Computed values

rhombohedral PtTe (#166), tantalum substituting for platinum (Ta<sub>Pt</sub>), 1 in every 14 substituted
functional: optB88-vdW
density of electronic states g(E) within roughly 0.4 eV on either side of the Fermi level: 0.469 states/eV per atom

ScHfN2 (P63/mmc), neutral B interstitial, 32-atom cell
functional: TM
density of electronic states g(E) within roughly 0.4 eV on either side of the Fermi level: 0.234 states/eV per atom

trigonal HfPt<sub>4</sub>Se<sub>9</sub>Te (#156), neutral platinum vacancy (V<sub>Pt</sub>) (site 4 of 4), 45-site supercell
functional: GFN1-xTB (tight binding)
remark: doubtful: it relaxed to a cell whose proportions differ from the given one's by over 8%
density of electronic states g(E) within roughly 0.4 eV on either side of the Fermi level: 0.546 states/eV per atom

cubic PdSn<sub>2</sub> (#225), neutral tin vacancy (V<sub>Sn</sub>), 24-site supercell
functional: HSE06
density of electronic states g(E) within roughly 0.4 eV on either side of the Fermi level: 0.354 states/eV per atom

Pd2CuSn (P4/mmm), Pb substituting for Sn, 25% Pb
functional: HSE06
density of electronic states g(E) within roughly 0.4 eV on either side of the Fermi level: 0.313 states/eV per atom

tetragonal Ni<sub>2</sub>Si<sub>2</sub>Zr (#129)
functional: HSE06
density of electronic states g(E) within roughly 0.4 eV on either side of the Fermi level: 0.308 states/eV per atom

tetragonal Bi<sub>2</sub>Cs<sub>2</sub>Lu<sub>2</sub>S (#139)
functional: rev-vdW-DF2
density of electronic states g(E) within roughly 0.4 eV on either side of the Fermi level: 0.277 states/eV per atom

tetragonal Al<sub>2</sub>BiPd<sub>9</sub> (#123), nickel substituting for palladium (Ni<sub>Pd</sub>) (site 1 of 4), 1 in every 36 substituted
functional: HSE06
density of electronic states g(E) within roughly 0.4 eV on either side of the Fermi level: 0.415 states/eV per atom

orthorhombic Ge<sub>2</sub>Ni<sub>4</sub>Sc<sub>3</sub>Si<sub>2</sub> (#71), neutral germanium-on-silicon antisite (Ge<sub>Si</sub>), 33-site supercell
functional: LDA
density of electronic states g(E) within roughly 0.4 eV on either side of the Fermi level: 0.533 states/eV per atom

H3Fe2O3Cl (R-3m), Co substituting for Fe (4-fold site), 1 in 8
functional: PBEsol
density of electronic states g(E) within roughly 0.4 eV on either side of the Fermi level: 0.520 states/eV per atom
spin polarization P close to the Fermi level: -96.05 %
net μ<sub>spin</sub> per cell: 31 μB
maximum site-projected spin moment: 3.611 μB

Nb6FeSn2 (P31m), As substituting for Sn, 1 in 6
functional: PBEsol
density of electronic states g(E) within roughly 0.4 eV on either side of the Fermi level: 0.748 states/eV per atom

hexagonal cesium trichlorocobaltate(II) (#194), copper substituting for cobalt (Cu<sub>Co</sub>), Cu doping level: 16.7%
functional: PBEsol
density of electronic states g(E) within roughly 0.4 eV on either side of the Fermi level: 0.641 states/eV per atom
spin polarization P close to the Fermi level: -76.39 %
net μ<sub>spin</sub> per cell: 16 μB
maximum site-projected spin moment: 2.474 μB

hexagonal HfRhSn (#190), neutral tin vacancy (V<sub>Sn</sub>), 36-site supercell
functional: r²SCAN
density of electronic states g(E) within roughly 0.4 eV on either side of the Fermi level: 0.414 states/eV per atom

monoclinic Cu<sub>4</sub>In<sub>4</sub>Mg<sub>3</sub>Pb<sub>3</sub> (#12)
functional: r²SCAN
density of electronic states g(E) within roughly 0.4 eV on either side of the Fermi level: 0.310 states/eV per atom

tetragonal CoGdSi<sub>3</sub> (#107), nickel substituting for silicon (Ni<sub>Si</sub>) (5-fold site), 1 in every 15 substituted
functional: r²SCAN
density of electronic states g(E) within roughly 0.4 eV on either side of the Fermi level: 0.328 states/eV per atom
spin polarization P close to the Fermi level: -1.59 %
net μ<sub>spin</sub> per cell: 34.91 μB
maximum site-projected spin moment: 7.060 μB

hexagonal Al<sub>5</sub>Ba<sub>3</sub> (#194)
functional: r2SCAN+D3(BJ)
density of electronic states g(E) within roughly 0.4 eV on either side of the Fermi level: 0.424 states/eV per atom

Co7NiCu4 (P3m1), Pd substituting for Co (site 4 of 7), 14.3% Pd
functional: r²SCAN
density of electronic states g(E) within roughly 0.4 eV on either side of the Fermi level: 0.632 states/eV per atom
net μ<sub>spin</sub> per cell: 11.29 μB
maximum site-projected spin moment: 1.966 μB

monoclinic CuGa<sub>2</sub>Sc<sub>2</sub> (#12), neutral copper-on-scandium antisite (Cu<sub>Sc</sub>) (10-fold site), 30-site supercell
functional: LDA
density of electronic states g(E) within roughly 0.4 eV on either side of the Fermi level: 0.644 states/eV per atom

hexagonal InN<sub>3</sub>Zr<sub>4</sub> (#194), neutral nitrogen vacancy (V<sub>N</sub>) (site 1 of 2), 48-site supercell
functional: PBEsol
density of electronic states g(E) within roughly 0.4 eV on either side of the Fermi level: 0.328 states/eV per atom

hexagonal Al<sub>9</sub>BaFe<sub>2</sub> (#191), manganese substituting for iron (Mn<sub>Fe</sub>), Mn doping level: 16.7%
functional: HSE12s
density of electronic states g(E) within roughly 0.4 eV on either side of the Fermi level: 0.303 states/eV per atom
spin polarization P close to the Fermi level: -33.25 %
net μ<sub>spin</sub> per cell: 8.974 μB
maximum site-projected spin moment: 3.413 μB

orthorhombic Cu<sub>4</sub>LaSc (#65)
functional: optB88-vdW
density of electronic states g(E) within roughly 0.4 eV on either side of the Fermi level: 0.708 states/eV per atom

trigonal C<sub>2</sub>MoTa<sub>2</sub>V (#156), manganese substituting for vanadium (Mn<sub>V</sub>), 1 in every 4 substituted
functional: r²SCAN
remark: doubtful: the average over energy may be far from the value at the Fermi level itself, and can even change the other way
density of electronic states g(E) within roughly 0.4 eV on either side of the Fermi level: 0.448 states/eV per atom

rhombohedral Al<sub>9</sub>CaY<sub>2</sub> (#166), neutral yttrium-on-aluminum antisite (Y<sub>Al</sub>) (site 2 of 3), 48-site supercell
functional: HSE06
density of electronic states g(E) within roughly 0.4 eV on either side of the Fermi level: 0.372 states/eV per atom

trigonal MoTe<sub>4</sub>Ti (#164), selenium substituting for tellurium (Se<sub>Te</sub>) (site 1 of 4), 1 in every 24 substituted
functional: vdW-DF2
density of electronic states g(E) within roughly 0.4 eV on either side of the Fermi level: 0.378 states/eV per atom

Y2Cu3Zn4Al (P-4m2)
functional: WC
density of electronic states g(E) within roughly 0.4 eV on either side of the Fermi level: 0.534 states/eV per atom

monoclinic Sn<sub>2</sub>Ti<sub>5</sub> (#12)
functional: optB88-vdW
density of electronic states g(E) within roughly 0.4 eV on either side of the Fermi level: 1.206 states/eV per atom

tetragonal CuPt<sub>5</sub> (#123), neutral carbon interstitial (C<sub>i</sub>), 24-site supercell
functional: r2SCAN+D3(BJ)
density of electronic states g(E) within roughly 0.4 eV on either side of the Fermi level: 1.081 states/eV per atom

Nb4InC2P (P-6m2), S substituting for P, 1 in 4
functional: rev-vdW-DF2
density of electronic states g(E) within roughly 0.4 eV on either side of the Fermi level: 0.423 states/eV per atom

cubic AuGeLi<sub>2</sub> (#216), neutral lithium-on-gold antisite (Li<sub>Au</sub>), 32-site supercell
functional: PBEsol
density of electronic states g(E) within roughly 0.4 eV on either side of the Fermi level: 0.252 states/eV per atom

L10 AuCu (P4/mmm), Ag substituting for Au, 1 in 16
functional: TASK
density of electronic states g(E) within roughly 0.4 eV on either side of the Fermi level: 0.243 states/eV per atom

tetragonal B<sub>4</sub>Rh<sub>4</sub>Th (#137), gadolinium substituting for thorium (Gd<sub>Th</sub>), 1 in every 4 substituted
functional: HSE06
density of electronic states g(E) within roughly 0.4 eV on either side of the Fermi level: 0.308 states/eV per atom
spin polarization P close to the Fermi level: -0.34 %
net μ<sub>spin</sub> per cell: 7.074 μB
maximum site-projected spin moment: 7.068 μB

tetragonal AlMnPd<sub>6</sub> (#123), neutral palladium vacancy (V<sub>Pd</sub>) (next to 4 Mn and 8 Pd), 32-site supercell
functional: r2SCAN+rVV10
density of electronic states g(E) within roughly 0.4 eV on either side of the Fermi level: 0.729 states/eV per atom
spin polarization P close to the Fermi level: -3.70 %
net μ<sub>spin</sub> per cell: 18.36 μB
maximum site-projected spin moment: 4.250 μB